amorphous HfO2 on an amorphous InGaZn4O7 substrate, O vacancy with 2 N in place of 2 O beside it (charge 0; 1.1 Å into the amorphous InGaZn4O7 from the interface; nearest its centre are Zn at 1.2 Å, N at 1.6 Å and N at 1.9 Å) in a stack; PBEsol on HSE06 geometries (remark: atoms' shifts narrowly missed their lab check; one small model of the interface; includes a wider rearrangement of the stack); initial-state Zn 2p XPS shift produced by the defect at a single atomic site 1.2 Å from its center: 0.05 eV; initial-state Ga 2p XPS shift produced by the defect at a single atomic site 2.0 Å from its center: -0.09 eV; initial-state O 1s XPS shift produced by the defect at a single atomic site 2.7 Å from its center: 0.18 eV; initial-state Zn 2p XPS shift produced by the defect at a single atomic site 2.8 Å from its center: 0.01 eV; initial-state O 1s XPS shift produced by the defect at a single atomic site 2.8 Å from its center: -0.64 eV; initial-state Hf 4f XPS shift produced by the defect at a single atomic site 2.8 Å from its center: -0.22 eV
amorphous HfO2 on an amorphous In3GaZn2O8 substrate, O vacancy (charge +2; 1.6 Å into the amorphous In3GaZn2O8 from the interface; nearest its centre are Zn at 2.2 Å, O at 2.2 Å and O at 2.3 Å) in a stack; PBEsol on HSE06 geometries (remark: atoms' shifts narrowly missed their lab check; one small model of the interface; includes a wider rearrangement of the stack); initial-state Zn 2p XPS shift produced by the defect at a single atomic site 2.2 Å from its center: 0.79 eV; initial-state O 1s XPS shift produced by the defect at a single atomic site 2.2 Å from its center: 0.88 eV; initial-state O 1s XPS shift produced by the defect at a single atomic site 2.3 Å from its center: 0.92 eV; defect-induced chemical shift of the indium 3d binding energy (initial state, one atom, lower-valued of 2 environments at 2.4 Å from the defect centre): 0.27 eV; defect-induced initial-state In 3d binding-energy shift for one atom 2.4 Å from the defect center (higher-valued of 2 site types at that distance): 0.64 eV; defect-induced chemical shift of the oxygen 1s binding energy (initial state, one atom, lower-valued of 2 environments at 2.5 Å from the defect centre): 0.53 eV
amorphous Al2O3 on an amorphous In3GaZn2O8 substrate, O vacancy with added 2 H (charge +4; 5.7 Å into the amorphous In3GaZn2O8 from the interface; nearest its centre are O at 1.4 Å, In at 1.8 Å and In at 2.1 Å) in a stack; PBEsol on HSE06 geometries (remark: atoms' shifts narrowly missed their lab check; one small model of the interface; includes a wider rearrangement of the stack; the passivant doesn't stay bonded at the defect; the defect has rebonded away from its first site); initial-state Zn 2p XPS shift produced by the defect at a single atomic site 5.5 Å from its center: 1.13 eV; initial-state Ga 2p XPS shift produced by the defect at a single atomic site 5.5 Å from its center: 0.55 eV
amorphous HfO2 on an amorphous InGaZnO4 substrate, O vacancy (charge +2; 6.5 Å into the amorphous InGaZnO4 from the interface; nearest its centre are Zn at 2.4 Å, In at 2.6 Å and Ga at 2.7 Å) in a stack; PBEsol on HSE06 geometries (remark: atoms' shifts narrowly missed their lab check; one small model of the interface); initial-state Zn 2p XPS shift produced by the defect at a single atomic site 2.4 Å from its center: 1.12 eV; initial-state In 3d XPS shift produced by the defect at a single atomic site 2.6 Å from its center: 0.72 eV; initial-state Ga 2p XPS shift produced by the defect at a single atomic site 2.7 Å from its center: 0.43 eV; initial-state O 1s XPS shift produced by the defect at a single atomic site 2.9 Å from its center: 0.76 eV; initial-state O 1s XPS shift produced by the defect at a single atomic site 3.0 Å from its center: 0.19 eV; initial-state O 1s XPS shift produced by the defect at a single atomic site 3.1 Å from its center: 0.49 eV
amorphous SiO2 on an amorphous InGaZnO4 substrate, O vacancy with added 2 H (charge +4; 0.8 Å into the amorphous SiO2 from the interface; nearest its centre are H at 1.4 Å, H at 1.6 Å and O at 1.8 Å) in a stack; PBEsol on HSE06 geometries (remark: atoms' shifts narrowly missed their lab check; one small model of the interface; includes a wider rearrangement of the stack; the passivant doesn't stay bonded at the defect); initial-state Zn 2p XPS shift produced by the defect at a single atomic site 4.3 Å from its center: 1.12 eV
amorphous Al2O3 on amorphous InGaZn4O7, O vacancy with added 2 H (charge +4; 1.6 Å into the amorphous Al2O3 from the interface; nearest its centre are O at 1.3 Å, H at 1.4 Å and O at 1.8 Å) in a stack; PBEsol on HSE06 geometries (remark: atoms' shifts narrowly missed their lab check; one small model of the interface; includes a wider rearrangement of the stack; atoms move off their sites; the passivant doesn't stay bonded at the defect); initial-state Zn 2p XPS shift produced by the defect at a single atomic site 3.3 Å from its center: 1.24 eV; initial-state O 1s XPS shift produced by the defect at a single atomic site 3.4 Å from its center: 1.19 eV; initial-state Zn 2p XPS shift produced by the defect at a single atomic site 3.5 Å from its center: 1.90 eV; initial-state Al 2p XPS shift produced by the defect at a single atomic site 3.6 Å from its center: 1.18 eV; initial-state O 1s XPS shift produced by the defect at a single atomic site 3.8 Å from its center: 0.73 eV; initial-state O 1s XPS shift produced by the defect at a single atomic site 3.9 Å from its center: 1.77 eV